DFT results

According to HSE06 on r2SCAN+rVV10 geometries, a 5-layer stack of WSe2 in AbA BcB CaC BcB CaC stacking (sites lettered from the bottom, anions in capitals) (remark: not checked against measurements) has a theoretical band gap E_g of 1.64 eV.

According to hybrid DFT (HSE06), the monoclinic P21/c phase of HfO2 with 6.25% of its cations replaced by Al, one adjacent cation plane after another along the c axis of the polar phase, and 1.56% of its O atoms removed for charge neutrality (stress-free, Hf30Al2O63 cell) (remark: not checked against measurements) has a theoretical band gap E_g (counting any defect levels) of 5.78 eV.

According to HSE06 on r2SCAN+rVV10 geometries, antipolar orthorhombic (Pbca) HfO2 with Y on 12.5% of the cation sites and compensating vacancies on 3.12% of the O sites, with the dopants filling adjacent cation planes in turn, normal to the polar phase's a axis (stress-free, Hf28Y4O62 cell) (remark: not checked against measurements) has a theoretical band gap E_g (counting any defect levels) of 5.52 eV.

According to DFT (r2SCAN), Y-doped wurtzite Al0.67Sc0.33N with Y on 16.7% of cation sites ((0001) film at +1% biaxial strain, one quasi-random Al24Sc16Y8N48 cell) (remark: the same calculation in HSE06 missed its lab check) has a theoretical band gap E_g (counting any defect levels) of 3.01 eV.

At the DD-PBE0 on r2SCAN+rVV10 geometries level, the perovskite phase of SrTiO3 ((110) film clamped to the lattice of BaSnO3, space group Cc) (remark: not checked against measurements) shows a theoretical band gap E_g of 4.22 eV.

At the DFT-LDA level, planar-constrained hexagonal h-AlN with 25% of the cations replaced by Sc (clamped to the wurtzite phase's (0001) plane at 0% biaxial strain, one quasi-random Al36Sc12N48 cell) (remark: the same calculation in HSE06 missed its lab check) shows a theoretical band gap E_g (counting any defect levels) of 1.53 eV.

At the DFT (r2SCAN) level, monoclinic P21/c ZrO2 with 6.25% cation-site Nd doping and 1.56% of O sites vacant for charge compensation (clamped to the polar phase's (001) plane at +2% biaxial strain, in its own lowest orientation, one quasi-random Zr30Nd2O63 cell) (remark: not checked against measurements; 4f levels left out) shows a theoretical band gap E_g (counting any defect levels) of 3.92 eV.

At the HSE06 on r2SCAN+rVV10 geometries level, antipolar orthorhombic (Pbca) Hf0.5Zr0.5O2 with Y on 6.25% of the cation sites and compensating vacancies on 1.56% of the O sites (clamped to the polar phase's (111) plane at 0% biaxial strain, in its own lowest orientation, one quasi-random Hf15Zr15Y2O63 cell) (remark: not checked against measurements) shows a theoretical band gap E_g (counting any defect levels) of 5.05 eV.

According to HSE06 on r2SCAN+rVV10 geometries, silicon-doped Pca2_1 ZrO2 (6.25% of cation sites) with the dopants filling neighbouring cation planes perpendicular to the polar c axis successively (stress-free, Zr30Si2O64 cell, uniform polarization reversal with the polar and spacer layers swapping roles) has a theoretical band gap E_g (at the transition state) of 5.55 eV.

At the HSE06 on r2SCAN+rVV10 geometries level, Gd-substituted polar orthorhombic HfO2 with Gd on 6.25% of cation sites and 1.56% of the O sites vacant to compensate it ((001) film at -3% biaxial strain, one quasi-random Hf30Gd2O63 cell) (remark: not checked against measurements; 4f levels left out) shows a theoretical band gap E_g (counting any defect levels) of 4.88 eV.

At the HSE06 on r2SCAN+rVV10 geometries level, Al-substituted polar orthorhombic ZrO2 with Al on 6.25% of cation sites and 1.56% of the O sites vacant to compensate it ((001) film at 0% biaxial strain, one quasi-random Zr30Al2O63 cell, lowest unconstrained path found for polarization reversal in 32 formula units) shows a theoretical band gap E_g (at the transition state) of 5.07 eV.

At the HSE06 on r2SCAN+rVV10 geometries level, Sc-doped wurtzite GaN with Sc on 50% of cation sites ((0001) film at +3% biaxial strain, one quasi-random Ga24Sc24N48 cell) (remark: this method missed its lab check) shows a theoretical band gap E_g (counting any defect levels) of 3.19 eV.